First-principles data

| Compound | Symmetry | Case | Theory | Remark | Result | observed |
|---|---|---|---|---|---|---|
| CuPb2Sn2 | Ccc2 | - | PET-OMAD-S (machine-learned potential) | without LO-TO splitting | highest zone-center phonon 142 cm-1 | - |
| ordered ZnS0.2Se0.8 | R3m, No. 160 | - | Stillinger-Weber (force field) | - | volume 22 Å³/atom | - |
| HfZr2TiN2 | Amm2, No. 38 | - | optB88-vdW | - | density of states within about 0.2 eV of the Fermi level 0.514 states/eV per atom | - |
| Tl2OsBr6 | Fm-3m, No. 225 | - | PBEsol | without LO-TO splitting | highest zone-center phonon 230 cm-1 | - |
| ordered Cd0.5Zn0.5O | P3m1, No. 156 | - | B3LYP+D4 | - | theoretical band gap 1.8 eV | - |
| GeSi5N8 | Pm | +2% uniaxial strain along [100], other dimensions held | PET-OMat-S (machine-learned potential) | - | energy relative to the unstrained cell 4.833 meV/atom; uniaxial stress, positive in tension 7.048 GPa | - |
| ordered W0.5Mo0.5S2 | - | free-standing 2D crystal, biaxially strained in plane by +2% | PBE | - | theoretical smallest direct gap 1.512 eV | - |
| Cu3SbTe4 | Pm-3m, No. 221 | - | PBEsol | - | bulk modulus 72 GPa | - |
| WCr3O12 | Pm, No. 6 | (001) plane strained biaxially by -1.5% | rVV10 | - | lattice constant a 4.052 Å; lattice constant b 3.471 Å; lattice constant c 13.81 Å; density 4.545 g/cm³; mean distance to the nearest neighbour 1.686 Å; shortest distance from W to its first shell of neighbours 1.716 Å | - |
| Ni3Al5 | P4/mmm | -2% biaxial strain in the (001) plane | PBEsol | - | theoretical band gap 0.0 eV | - |
| NbWCrSi6 | I4mm, No. 107 | - | PET-OMat-S (machine-learned potential) | - | lowest optical phonon at the zone centre (negative if imaginary) 119.3 cm⁻¹ | - |
| ordered Sc0.5Ga0.5N | P3m1, No. 156 | - | PBE | - | shear modulus (Hill average) 58.28 GPa; Young's modulus (Hill average) 154.2 GPa; elastic constant C11 242.4 GPa; elastic constant C12 106.3 GPa; elastic constant C13 105.5 GPa | - |
| 6H-SiC | P63mc | started as P63mc (form 2) | PBE0@PBE | - | theoretical smallest direct gap 4.830 eV | SiC (cubic, F-43m): smallest direct gap = 6.0 eV (300 K) |
| TaO2 (tantalum dioxide) | Pa-3, No. 205 | - | LDA | - | density of states within about 0.4 eV of the Fermi level 0.702 states/eV per atom | - |
| Ge2SbScS5 | P3m1, No. 156 | - | PBE | doubtful: it includes the strain energy of another functional's geometry | formation energy -0.7 eV/atom | - |
| Sr2ZrTiO6 | I4/m, No. 87 | uniaxial [001] strain of +1% | r2SCAN | - | energy relative to the unstrained cell 1.111 meV/atom; uniaxial stress, positive in tension 2.731 GPa | - |